Calculations on a SrZrPdTe₃(010) slab (P2₁/m) (8.2 Å film) with PBEsol yield a calculated band gap of 0.40 eV. With r2SCAN, we obtain for a neutral Sn monovacancy in Sn₂Ge₃SiN₈ (Imm2) (28-atom cell, from the pure elements) (remark: doubtful) a formation energy of 6.20 eV. With MACE-MPA-0+D3(BJ) (machine-learned potential), we obtain for Cd5S3SeTe (Imm2) a shear modulus (Hill average) of 11.77 GPa, a Young's modulus (Hill average) of 32.75 GPa, a Poisson's ratio (Hill average) of 0.391, a longitudinal speed of sound in a polycrystal of 3.570 km/s, a transverse speed of sound in a polycrystal of 1.508 km/s and an elastic Debye temperature of 167.7 K. Calculations on an IrAuSn₄(101) slab (P4/mmm) (7.5 Å film) with r²SCAN+SOC (remark: doubtful: it includes the strain energy of another functional's geometry) yield a surface energy of 0.53 J/m². With r²SCAN+rVV10, we obtain for Mo replacing Nb in NbVO₅ (Pmn2₁) (25% Mo) a net spin moment of the cell of 1 μB and a largest spin moment on one atom of 0.904 μB. Calculations on a ZrCo₂As₂(100) slab (P4/nmm) (7.9 Å film) with PBEsol yield a density of states within about 0.2 eV of the Fermi level of 0.847 states/eV per atom, a spin polarisation near the Fermi level of -2.79 % and a largest spin moment on one atom of 0.206 μB. With r2SCAN, we obtain for V₂MnRu₃ (P4/mmm) (remark: not the ground state; without LO-TO splitting) a highest zone-center phonon of 309 cm⁻¹. With HISS, we obtain for a NbRuCu(110) slab (I4mm) (6.8 Å film) a work function of 4.66 eV. With N12, we obtain for Hf₂Ti₃C₄ (C2/m) a density of states within about 0.4 eV of the Fermi level of 0.281 states/eV per atom. Calculations on W substituting for Ti (11-fold site) in Ti (P6/mmm) (1 in 48) with vdW-DF2 yield a density of states within about 0.4 eV of the Fermi level of 1.274 states/eV per atom. With PBEsol, we obtain for Sc₃Te₂S₂ (C2/m) (remark: without LO-TO splitting) a highest zone-center phonon of 304 cm⁻¹. With HSE06, we obtain for the (110) surface of Mg4La2AuAg (Amm2) (8.0 Å film) a density of states within about 0.2 eV of the Fermi level of 0.576 states/eV per atom. With PBEsol, we obtain for Sc replacing Ca in Ca₂RhPt₃Si₄ (C222) (1 in 6) a density of states within about 0.4 eV of the Fermi level of 0.387 states/eV per atom. With TM, we obtain for Mg₃CuS₂Te₂ (C2) a density of states within about 0.4 eV of the Fermi level of 0.454 states/eV per atom. Calculations on a Zr₂AlN(11-20) slab (R-3m) (8.0 Å film) with HSE06 yield a work function of 3.20 eV. With evGW0@PBEsol, we obtain for beta-TaNO (P2₁/c) a calculated widest gap near the Fermi level of 2.848 eV and a calculated gap between filled and empty levels of 2.848 eV. In the lab, it shows a band gap of 2.5 eV (approximate value).